First-principles data

We ran r2SCAN, with independent particles on ordered GaSb0.75As0.25 (I-42m) (gap: own, wavelength: 365, period: 100, width: 30, height: 150) and found that its n (film, λ = 365 nm) is 4.06 and its k (film, λ = 365 nm) is 2.02.

We ran DFT-r2SCAN on CaBi5 (P-3m1) and found that its mean atomic volume is 31.0 A^3/atom.

We ran r2SCAN+U on NiBeO2 (P3m1) (temperature: 300, grain: 20) (remark: without scattering by spins) and found that its r2SCAN+U Boltzmann-transport lattice thermal conductivity κl along the highest-κ direction at 300 K is 14.12 W/(m·K), its r2SCAN+U BTE mean phonon thermal conductivity at 300 K neglecting phonon-isotope scattering is 13.94 W/(m·K), its a-axis lattice thermal conductivity κ_lat at 300 K (r2SCAN+U, phonon BTE) is 14.12 W/(m·K), its lattice contribution to the thermal conductivity along b at 300 K (Peierls–Boltzmann equation, r2SCAN with a Hubbard U correction) is 14.12 W/(m·K) and its κL along c at 300 K (r2SCAN+U, phonon BTE) is 12.37 W/(m·K).

When ordered Mg0.5Zn0.5Te (I-42d) is calculated with DFT-r2SCAN, the shear modulus is 18 GPa and the Young's modulus E is 48 GPa.

We ran DFT-r2SCAN on a Mo2GeAs(11-23) slab (P-6m2) and found that its specific surface energy is 2.03 J m-2.

We ran DFT-r2SCAN on Ti2MnO4 (Pnnm) and found that its mass density is 4.56 g/cm³, its energy above the convex hull of competing phases is 32 meV atom⁻¹ and its E_coh is 6.25 eV per atom. When Ti2MnO4 (spinel, Fd-3m) is measured, the density is 4.37 g/cm³ (pycnometry).

When a Zr2Sc2YN5(40-3) slab (C2/m) is calculated with DFT-r2SCAN, the work function Φ is 1.79 eV.

When OsRe3N (P63mc) is calculated with DFT-PBEsol, the shear modulus is 237 GPa and the Young's modulus E is 598 GPa.

When Al12Zn12MgLi4 (I-43m) is calculated with DFT-r2SCAN, the width of the spectral range with hyperbolic behavior is 0.00 eV, the chroma √(a*² + b*²) is 3, the CIE L* is 90, the a* is 0.00, the b* (yellowness/blueness) is -3 and the smallest principal plasma frequency ħω_p is 4.04 eV.

We ran DFT-PBEsol on Nb4Sc3C3N4 (R-3m) and found that its mass density is 6.48 g/cm³, its energy above the convex hull of competing phases is 27 meV atom⁻¹ and its electronic density of states at the Fermi level N(EF) is 0.24 per eV per atom.

We ran DFT-r2SCAN on Be6OsFe8Si9 (Cmmm) and found that its B0 is 235 GPa.

We ran DFT-r2SCAN on SnLaPb2TlSe4S (R3m) and found that its E_f is -1.00 eV per atom.

We ran DFT-r2SCAN on Sc2RbF7 (Cmmm) and found that its net magnetic moment μ is 0.00 Bohr magnetons per atom.

When GeSiSe4 (I-4) is calculated with at 0 K, r2SCAN, the largest clamped electro-optic coefficient is 6.07 pm/V, the maximum ratio of clamped n³r to the dielectric constant in the field direction is 11.07 pm/V and the maximum clamped electro-optic figure of merit n³r is 94.4 pm/V.

When Mo2W2TlNa2O12 (Pmma) is calculated with r2SCAN, from the optical spectrum, the plasma frequency of the Drude term is 4.64 eV.

When Mo2Ti2C3 (C2/m) (spin-orbit: if heavy) is calculated with anisotropic Eliashberg theory in r2SCAN, the superconducting transition temperature from anisotropic Eliashberg theory in r2SCAN, including any correction for spin-orbit coupling is 0.2 K.

We ran strained cells' stresses (r2SCAN) on AlGa12InN14 (P3) and found that its longitudinal elastic stiffness given to AMSET is 338 GPa.

When Al4Y2Ba6O15 (P2/c) is calculated with DFT-HSE06, the computed energy band gap is 5.55 eV.

We ran r2SCAN+rVV10 on an AlHTe(001) slab (Pbca) and found that its specific surface energy is 0.11 J m-2.

We ran DD-RSH-CAM with spin-orbit coupling on RbBiO2 (C2/c) and found that its computed minimum direct energy gap less the fundamental gap with the dielectric-dependent range-separated hybrid DD-RSH-CAM is 0.00 eV.

When MgMnPd (P4/nmm) is calculated with DFT-r2SCAN, the mean atomic volume is 15.9 A^3/atom.

When Ir2Zr2Ca13 (I4/mmm) is calculated with DFT-r2SCAN, the net magnetic moment μ is 0.07 Bohr magnetons per atom.

We ran DFT-r2SCAN on Tm6SeO12 (R-3) and found that its lattice thermal conductivity along the a axis at 300 K from the Boltzmann transport equation with r2SCAN is 5.45 W/(m·K), its component of the lattice thermal conductivity tensor along b at 300 K (DFT-r2SCAN, BTE) is 5.45 W/(m·K), its κL,c(300 K) from DFT (r2SCAN) + phonon BTE is 6.24 W/(m·K), its phonon MFP at 50% of cumulative κL at 300 K from the Boltzmann transport equation with r2SCAN is 72.8 nm, its mean κ_lat at 300 K with no phonon–isotope scattering (r2SCAN phonon BTE) is 5.72 W/(m·K) and its proportion of heat-carrying phonon scattering due to four-phonon interactions in an r2SCAN BTE calculation at 300 K is 5.0 %.

We ran rev-vdW-DF2 on OF2 (Aea2) and found that its mean atomic volume is 15.9 A^3/atom.